Compound, Symmetry, Case, Functional, Remark, Specific surface energy [J/m^2]
Ga4Sb3As, P-43m, (210) surface, r2SCAN+rVV10, -, 0.9
ZnBeS2(114) surface, "P-4m2, tetragonal", -, DFT (r2SCAN), -, 0.6
ErMn4Fe2Sn6, Cmm2, (001) surface, DFT (r2SCAN), -, 0.9
LiZn5Sn5VN12(032) surface, "Pc, monoclinic", -, DFT (r2SCAN), may be polar, 1.6
LaTh2CuAs4, I-42d, (301) surface, DFT (r2SCAN), -, 1.1
BaZn5(10-10) surface, "P6/mmm, hexagonal", -, DFT (r2SCAN), -, 0.7
NaTiPdAgBi2(101) surface, "I2_12_12_1, orthorhombic", -, DFT (r2SCAN), -, 0.6
Zr2O(111) surface, "Pnnm, orthorhombic", -, DFT (r2SCAN), -, 1.7
CaPtSi(520) surface, "P2_13, cubic", -, DFT (r2SCAN), -, 1.3
TlYTe4(210) surface, "P4/mcc, tetragonal", -, r2SCAN+rVV10, perhaps lowered by a distortion, 0.5
Sr2PtInGaAs3(10-10) surface, "P3m1, trigonal", -, DFT (r2SCAN), -, 0.8
ZnCoS2, P-4m2, (100) surface, DFT (PBEsol), may be polar, 0.7
PbSe4(001) surface, "P1, triclinic", -, r2SCAN+rVV10, -, 0.2
AlSnF5(001) surface, "P2_1/c, monoclinic", -, DFT (r2SCAN), -, 0.2
Rh3Sn2Bi(20-23) surface, "P6/mmm, hexagonal", -, DFT (r2SCAN), -, 1.3
antiperovskite Ba3SnO(210) surface, -, -, r2SCAN+rVV10, -, 0.8
CaMn2Nb3O9, P3c1, (10-10) surface, DFT (r2SCAN), -, 1.1
LiPd2Be15(0001) surface, "P3m1, trigonal", -, DFT (r2SCAN), -, 1.8
Ag2CdGeO4(101) surface, "I-4, tetragonal", -, DFT (r2SCAN), -, 0.5
SnTe2 (tin ditelluride), "P-3m1, trigonal", (10-13) surface plane, r2SCAN+rVV10, -, 0.3
HfTi2Nb4Mo(10-17) surface, "R-3m, rhombohedral", -, DFT (PBEsol), -, 2.3
K4Dy3BiS8(02-21) surface, "R-3m, rhombohedral", -, DFT (r2SCAN), -, 0.6
HoOs3IrP12(4-3-11) surface, "R-3, rhombohedral", -, DFT (r2SCAN), -, 1.7
In4GeTe5(310) surface, "I4/m, tetragonal", -, r2SCAN+rVV10, -, 0.4